First-principles data

With HSE06, we obtain for a Si atom (bonded to 2 O at 1.60 to 1.61 Å and 2 N at 1.69 to 1.73 Å; 0.8 Å into the amorphous SiO2 from the interface) in a stack of nitrided Si(110)/SiO2 stack (remark: one small model of the interface) a ground-state intrinsic atomic orbital (IAO) charge on the silicon atom of 1.67 e.